Computed values

V3Al (space group Pm-3n) by PBEsol => lattice constant a 4.754 Å; vs measured: a = 4.85 Å (A15)
SnSi₃Ge₄ (space group Pmm2), indium at the silicon position (site 2 of 2), x_In = 8.33% by PBEsol => lattice constant a 4.026 Å, lattice constant b 8.051 Å, lattice constant c 5.732 Å, mean distance from the doped site to its 4 nearest neighbours 2.567 Å, change in volume per atom 1.759 %
Hf₂GaSb₃ (space group P-4m2), neutral hafnium vacancy, calculated in a cell of 24 atoms by r2SCAN => mean outward shift of the defect site's first shell of neighbours -0.090 Å, largest shift of a host atom 0.522 Å
Y₂ScGaN₄ (space group C2/m) by PET-OMat-S (machine-learned potential) => highest zone-centre vibration of the computed cell 609.7 cm⁻¹
In₂PSb(11-20) surface (space group P3m1), film 6.6 angstroms in thickness by r2SCAN+rVV10 => electron affinity 4.37 eV
MnPS₃ (space group C2/m), neutral manganese vacancy, calculated in a cell of 30 atoms by r2SCAN => calculated widest gap near the Fermi level 1.138 eV, calculated gap between filled and empty levels 0.000 eV; vs measured: undoped MnPS3 (monoclinic, C2/m): band gap 3.0 eV
Ga₃PAsSb (space group P3m1) by MACE-MPA-0 (machine-learned potential) => bulk modulus 58 GPa
wurtzite ZnSe(10-10) surface (space group P6₃mc), film 3.4 angstroms in thickness by HSEsol => calculated band gap 3.34 eV; vs measured: bulk ZnSe (wurtzite, P63mc): band gap 2.8 eV (300 K, direct)